Crystal & Space group & System & Theory & Remark & Result \\
\hline
CaMgSi2O6 with an amorphous structure & - & one triplet O2 molecule, lowest-energy solute site in one amorphous cell, centred 2.45 Å from the nearest atom of the solute-free host, minimum solute–host separation r(O–O) = 2.63 Å & r2SCAN on r2SCAN+rVV10 geometries & not checked against measurements; a learned potential made the glass; the search can miss sites where the gas takes an electron or reacts & E_sol (vs. free gas, < 0 if bound) 0.20 eV \\
cubic Y2O3 & Ia-3 & Al on Y's site next to F on O's site, in its lowest form at each charge & r²SCAN & the supercell may bias an open shell's anisotropy; not checked against measurements & lowest principal value of the force dipole tensor at defect charge q = 0 (positive when it dilates the crystal) -12.7 eV; middle principal value of the elastic dipole tensor P_ij at q = 0 (positive = expands the crystal) -9.2 eV; largest eigenvalue of the defect force-dipole tensor at charge 0 (positive when the defect expands the lattice) -7.3 eV \\
Mo3Si & Pm-3n & free-standing 0.87 nm diameter [110] nanowire, 28 atoms per repeat, as Mo21Si7, 300 K, current along the wire & RPBE on rescaled r2SCAN geometries & not checked against measurements & ballistic conductance at E − E_F = -0.2 eV 2.26 G₀; ballistic conductance at E − E_F = -0.1 eV 2.97 G₀; ballistic conductance at E − E_F = +0.1 eV 3.36 G₀; ballistic conductance at E − E_F = +0.2 eV 2.40 G₀ \\
wurtzite GaN & P6_3mc, No. 186 & S_N–V_N complex, charge +1, spin 1/2, about C1 symmetry, nucleus: Ga with 4 N at 1.94 to 1.95 Å, 5.46 Å from the atom with the most spin & DD-PBE0 on HSE06 geometries & - & ⁶⁹Ga quadrupole coupling constant 2.94 MHz; Voronoi spin population of the atom 0.006 electrons \\
cubic In2O3 & - & F_i, spin state with total moment 1 μB for defect charge 0 and 0 μB for defect charge -1 & HSE06 + one-dimensional multiphonon theory & one vibration describes it poorly; the host also self-traps holes; from an extrapolated curve; near or past the s-wave limit, so it only shows fast capture; such values missed their lab check badly, and real capture can be far faster & direct multiphonon-emission cross section for valence-band hole capture at 300 K, q = -1 1.8e-13 cm²; direct multiphonon-emission cross section for valence-band hole capture at 150 K, q = -1 3.2e-13 cm²; direct multiphonon-emission cross section for valence-band hole capture at 450 K, q = -1 1.2e-13 cm²; hole trapping coefficient at 300 K via direct multiphonon emission, trap charge state -1 prior to capture 9.4e-07 cm³/s; apparent activation energy E_σ for hole capture at charge -1, from the cross-section near 300 K -0.02 eV \\
a-SiO2 (1.4 free OH nm⁻²) & - & etch step (*O)3SiF + HF(g) → (*O)2SiF2 + *OH (HF breaking the Si-O back bond, with a neighbouring group of the surface as the proton's relay), reacting Si: initial d(Si-F) = 1.58 Å, d(Si-O) = 1.63, 1.63, 1.65 Å, 1.63 Å bond broken, 1.45 nm² supercell & transition-state theory on rev-vdW-DF2//r2SCAN+rVV10 & r2SCAN+rVV10 missed its lab check on barriers; one patch of a glass that a learned potential made; one site of one small amorphous model; other bonds change too; the surface is metastable, as it has a lower form & base-10 logarithm of the first-order rate constant in s⁻¹ for reaction of the adsorbed reactant at 25 °C -14.8; base-10 logarithm of the first-order rate constant in s⁻¹ for reaction of the adsorbed reactant at 250 °C -2.7; base-10 logarithm of the first-order rate constant in s⁻¹ for reaction of the adsorbed reactant at 600 °C 3.7 \\
bare GaSb(110) & - & recoil ejection of Ga from the surface, kick along the outward normal to the Ga atom, which has 3 Ga-Sb bonds to the surface and lies 0.77 Å below the highest atom, 1.58 nm² cell at 0 K, one trajectory after a recoil of 5.505 eV & r2SCAN molecular dynamics & - & net upward shift of the gallium atom 14.65 fs into the trajectory 0.56 Å; net upward shift of the gallium atom 27.32 fs into the trajectory 1.00 Å; net upward shift of the gallium atom 44.29 fs into the trajectory 1.54 Å; net upward shift of the gallium atom 62.57 fs into the trajectory 2.07 Å; net upward shift of the gallium atom 78.45 fs into the trajectory 2.51 Å; net upward shift of the gallium atom 98.88 fs into the trajectory 3.04 Å \\
hydrogen-covered Si(001) (2×1 reconstruction, lateral strain −3.0%) & - & neutral S atom on Si's site, slab area 2.22 nm² per cell & HSE06-D3(BJ)//r2SCAN+rVV10 & a carrier lies partly on the slab's underside; includes a rearrangement of the surface; its k-points omit Γ, so the gap may be too wide & computed slab band gap with S in the top atomic layer 1.37 eV; E_HOMO of the slab with S in the top atomic layer, referenced to the vacuum level -5.02 eV; LUMO of the slab with S in the top atomic layer vs. vacuum -3.65 eV; computed slab band gap including surface states, S in the second atomic layer 1.14 eV; E_HOMO of the slab with S in the second atomic layer, referenced to the vacuum level -4.95 eV; vacuum-aligned LUMO of the slab with sulfur in the second atomic layer -3.81 eV \\
a free-standing (001) film of 8 cation layers cut from tetragonal (P42/nmc) Hf0.5Zr0.5O2 & - & indexed on a 3.6 × 3.6 × 5.2 Å cell, Hf and Zr in alternate planes, with 2 × (O replaced by 2 F) on each face per 26 Å² cell & r2SCAN+rVV10 & not checked against measurements; it may have no barrier to the lower form; only metastable & interlayer relaxation between cation layers 7 and 8 relative to the bulk (numbered from the surface with the higher vacuum level) 7.5 % \\
bare Ta(110) & - & ordered monolayer of the amine C4H11N (R-NH2 → RNH2*, R = butyl) & rev-vdW-DF2 & not checked against measurements; a small difference, which magnifies errors & differential reaction energy per molecule from 3.72 to 4.35 molecules/nm² (negative = favorable) -1.2 eV; differential reaction energy per molecule from 4.35 to 5.21 molecules/nm² (negative = favorable) -0.7 eV \\
clean cubic TaN(100) in a distorted geometry & - & Hf atom (bonded to 4 N, and to N of the surface) of intact adsorbed Hf(NEtMe)4, θ = 0.65 nm⁻² & r2SCAN on r2SCAN+rVV10 geometries & the thin slab distorts; the surface is metastable, as it has a lower form & Hf Bader charge (ground state) 2.30 e; net Bader charge of the core-ionized hafnium atom, core-hole charge included 2.05 e; screening electrons gained by the adsorbate with the core hole (Bader count, which overstates charge transfer) 1.07 \\
aqueous [Zr(C2H3O2)2(OH)3]⁻ & - & distorted pentagonal bipyramidal, singlet, ligand bound by 4 carboxyl O; ligand, in any protonation state: acetate & ωB97M-V/SMD//B3LYP-D4 with no outer waters & - & highest occupied molecular orbital (HOMO) energy -10.447 eV; lowest unoccupied molecular orbital (LUMO) energy (state may be diffuse) 0.777 eV; solvation free energy (continuum model) -290.6 kJ/mol; dipole moment (origin at the center of mass) 5.99 D \\
H-covered Ru(0001) (θ = 1 ML, fcc sites) & - & C atom (in C12H31MoN4, which has no bond to the surface; bonded to 3 H and N; C-N 1.48 Å; one of 3 alike) of reacted Mo(NtBu)2(NMe2)2 (turned into C12H31MoN4 (with H from the slab, with no bond to the surface)), θ = 0.63 nm⁻² & r2SCAN on r2SCAN+rVV10 geometries & other products may be lower; a charge-transfer final state, so the main line may lie higher & net Bader charge of the core-ionized carbon atom, core-hole charge included -0.82 e; screening electrons gained by the adsorbate with the core hole (Bader count, which overstates charge transfer) 0.45 \\
the first transition state in the aqueous cleavage of the Si-O bond of Si(C6H5)(OH)2-OSiH3 (a cluster model of a low-k film or a silane's monolayer) by water (helped by H3PO4) & - & 3 further explicit waters, etchant at 1 mol/L, associative path; at this point: Si-O forms & ωB97M-V/SMD//B3LYP-D4 & - & Wiberg bond index of the Si–O bond to the leaving group 0.61; net atomic charge of the silicon centre from intrinsic atomic orbitals 1.78 e; IAO charge on the leaving O -0.99 e; Wiberg bond index of the forming Si–O bond 0.21 \\
a-Al2O3 on a-InGaZnO4 & - & added N atom (bonded to 1 Ga at 1.87 Å, 1 Al at 1.98 Å and 2 In at 2.09 to 2.20 Å; 0.6 Å into the amorphous InGaZnO4 from the interface) at an O vacancy with 2 N in place of 2 O beside it (charge +2; 0.8 Å into the amorphous InGaZnO4 from the interface) in a stack & r2SCAN ΔSCF on HSE06 geometries & atoms' shifts narrowly missed their lab check; one small model of the interface; includes a wider rearrangement of the stack & N 1s core-electron binding energy (CEBE) relative to E_v of amorphous InGaZnO4, after one-point calibration to experiment 394.41 eV \\
the reaction Sc(CH3)Cp2* → ScCp2* + CH3* on Al/Sc-terminated Al3Sc(111) & - & - & harmonic transition-state theory on rev-vdW-DF2 & this method missed its lab check on barriers; an adsorbate's ring lies on the surface, and has nearly left its metal & lg(k_fwd/s⁻¹) at 200 °C 10.9; lg(k_fwd/s⁻¹) at 300 °C 11.3; lg(k_fwd/s⁻¹) at 400 °C 11.7 \\
interstitial F at the Al-terminated θ-CuAl2(001)/Ta-terminated WC-type TaN(0001) coincidence interface & - & areal solute density 1/1.08 nm⁻², commensurate 3:15 surface cells, θ = 15°, ε(TaN) = 0.1%, -3.7% & r²SCAN & not checked against measurements; an idealized interface, with no sites tried inside the TaN; the host has moments that may be an artifact; the conductor would break within itself first; the fracture surfaces are metastable & energy to move a solute from an interstitial site in bulk CuAl2 to the CuAl2 fracture surface (negative if bound) -1.62 eV \\
SnO2 with an amorphous structure & - & reaction Sn-O + H2O → Sn-OH + H-O of one molecule with one Sn-O bond, transition-state structure, one representative bond of initial length 2.04 Å between the attacked Sn (bound to 7 O) and the departing O (bound to 3 Sn, at 109° and 133° to the bond) & r2SCAN+rVV10 & a learned potential made the glass & distance between the attacked Sn and the leaving O 2.83 Å; d(Sn–O) between the attacked atom and the O from the molecule 2.16 Å; distance between the O of the molecule and the transferred H 1.26 Å; distance between the leaving-group oxygen and the transferring hydrogen 1.10 Å \\
SiO2 on 4H-SiC(11-20) & - & Si atom (bonded to 3 C at 1.88 Å and 1 Si at 2.15 Å; bonded to the added Si; 6.8 Å into the 4H-SiC from the interface) at Si on C's site (charge 0; 6.8 Å into the 4H-SiC from the interface) in a stack & HSE06 & one small model of the interface & ground-state intrinsic atomic orbital charge q_IAO of Si 0.81 e \\
diamond (C) & - & Al_C–C_i complex, charge -2, spin 1/2, about Cs symmetry, nucleus: C with 3 C at 1.32 to 1.44 Å and 1 Al at 2.04 Å, part of the defect, 1.32 Å from the atom with the most spin & HSE06 & - & isotropic HFCC for ¹³C -25.7 MHz; dipolar ¹³C hyperfine coupling constant T (A∥ = a_iso + 2T) -2.15 MHz; Voronoi spin population of the atom 0.001 electrons; integrated s spin density inside the atomic PAW sphere -0.004 electrons; p-orbital spin population in the atom's PAW sphere -0.014 electrons \\
Ti monomer on bare MgO(100) & - & - & PBEsol & the same calculation in r2SCAN+rVV10 missed its lab check on barriers & activation energy for adatom hopping along the easiest direction 0.710 eV \\
layered hexagonal (held flat) AlN with Nd on 4.17% of the cation sites & - & stress-free, one quasi-random Al46Nd2N48 cell & r²SCAN & not checked against measurements & cell length a 3.327 Å; c lattice parameter 4.236 Å \\
clean Pt(111) & - & C atom (in C6H18HfN3; bonded to 3 H and N; one of 6 alike) of the adsorbed product of the step Hf(NMe2)4 → Hf(NMe2)3* + NMe2*, θ = 0.94 nm⁻² & r2SCAN ΔSCF on r2SCAN+rVV10 geometries & not checked against measurements; the program warned about the relaxation's electronic state; the product may have lower forms; the hole is probably overscreened in this small cell; a charge-transfer final state, so the main line may lie higher & core-level C 1s binding-energy shift (relative to C bonded to 3 H and N in gaseous Hf(NMe2)4, a mean over 8 such atoms, after adding the adsorbate-free surface's work function) 0.50 eV; final-state (screening) part of the C 1s shift (relative to C bonded to 3 H and N in gaseous Hf(NMe2)4, a mean over 8 such atoms, after adding the adsorbate-free surface's work function) -1.38 eV \\
amorphous In-Ga-Zn-O (In:Ga:Zn = 1:4:1) & - & O atom (bonded to 1 In and 2 Ga; 2.32 Å from the defect) at interstitial H (charge +1; as a hydroxyl; nearest metals Ga at 2.3 Å, Ga at 2.6 Å, In at 2.7 Å, Zn at 3.0 Å and Ga at 3.2 Å) & r²SCAN & such values missed their lab check; a learned potential made the glass; the sign means little, as η is near 1 & ¹⁷O quadrupole coupling constant (C_Q) -4.83 MHz; asymmetry parameter of the nuclear quadrupole interaction 0.98 \\
4H-SiC(0001), with one OH on each top Si atom & - & ordered monolayer of the aminosilane C12H29NSi (O-H* + R-SiMe2(NMe2) → O-SiMe2R* + HNMe2, R = octyl) & r2SCAN+rVV10 on rev-vdW-DF2 geometries & not checked against measurements; on the hexagonally stacked one of this polytype's two terraces; a small difference, which magnifies errors & differential reaction energy per molecule from 2.04 to 2.44 molecules/nm² (negative = favorable) 0.5 eV; differential reaction energy per molecule from 2.44 to 3.05 molecules/nm² (negative = favorable) -1.1 eV \\
gas-phase protolytic release of MeCpH from (MeCp)Rh(chd) by PH3, leaving Rh(PH2)(chd) & - & MeCpH: 1-methylcyclopentadiene, chd: 1,3-cyclohexadiene & ωB97X-D3(BJ) & - & r(Rh–P) for the bond formed in the first product 2.25 Å; Mayer bond index for the Rh-P bond formed in the first product 1.09; first product's Hirshfeld charge on rhodium 0.24 e; length of the newly formed H–C bond in the second product 1.11 Å; Mayer bond order of the new H-C bond in the second product 0.92 \\
monoclinic HfO2 & P21/c & La on Hf's site next to Zr on Hf's site, net spin 1 μB at charge 0 and 0 μB at charge -1 & HISS & such barriers missed their lab check, and real ones can be far lower & classical electron capture barrier at charge 0 from the configuration coordinate diagram 1.51 eV; Marcus activation energy for electron capture by the defect in charge state 0 2.50 eV \\
HfSiO4 & I4_1/amd, No. 141 & Si_Hf–Y_Hf complex, charge 0, spin 1/2, about Cs symmetry, nucleus: Si with 5 O at 1.72 to 1.83 Å and 1 Si at 2.51 Å, part of the defect, 2.72 Å from the atom with the most spin & r2SCAN on HSE06 geometries & a lower, rearranged state exists; the isotropic part lacks core polarization & Fermi-contact hyperfine coupling a for silicon-29 0.44 MHz; ²⁹Si anisotropic hyperfine parameter b (with A∥ = a + 2b) -0.46 MHz \\
layered hexagonal GaN alloyed with Ca and Ge (4.17% and 4.17% of the cation sublattice, respectively), flat layers imposed & - & cell and ions relaxed to zero stress, single Ga44Ca2Ge2N48 SQS cell & PBEsol & the same calculation in HSE06 missed its lab check & computed VBM–CBM gap (counting any defect levels) 1.2 eV \\
underdense amorphous InGaZnO4 of density 5.24 g/cm³ & - & Zn atom (bonded to 4 O; 3.09 Å from the defect) at interstitial H (charge +1; as a hydroxyl; nearest metals Zn at 2.5 Å, In at 2.7 Å, Zn at 3.0 Å, Zn at 3.1 Å and Ga at 3.4 Å) & r²SCAN & not checked against measurements; a learned potential made the glass; includes a lasting rearrangement of the glass; without the cell's charged background, about 0.2 eV higher per unit of positive charge; with the core hole its sign may differ & initial-state ΔBE(Zn 1s) vs. the Zn mean in the defect-free film -0.30 eV; Zn 1s binding energy shift in the initial-state approximation, relative to the same atom without the defect 0.08 eV \\
Ti3AlC(001)/a-HfO2/Ti3AlC(001) stack & - & added C atom (bonded to 3 Ti at 2.07 to 2.22 Å, 2 Al at 2.11 to 2.17 Å and 1 Hf at 2.30 Å; 0.4 Å outside the electrode's outer plane) at C on O's site (0.4 Å outside the electrode's outer plane) in a stack & PBEsol ΔSCF on r2SCAN geometries & atoms' shifts narrowly missed their lab check; one small model of the interface; includes a wider rearrangement of the stack; atoms move off their sites; the stack's own moments are left out & C 1s XPS peak position in binding energy (E_F = 0, calibrated to one measured peak) 282.96 eV; C 1s binding energy shift with respect to the average peak position within the electrode without the defect 0.51 eV; initial-state term of the C 1s XPS chemical shift, measured from the mean peak position within the electrode of the model without the defect 0.56 eV; screening contribution to the C 1s binding-energy shift, referenced to the average inside the electrode of the defect-free stack -0.05 eV \\
single Ge vacancy in the near-interface region of SiO2 on (001)-oriented Ge & - & 4.9 Å into the Ge from interface 1, at a site bonded to 4 Ge & HSE06 & one site in one model & net spin magnetic moment in charge state -1 1 μB; shortest Ge-Ge distance across the vacancy in charge state -1 3.05 Å; largest local magnetic moment by Hirshfeld analysis, on Ge, charge state -1 0.34 μB \\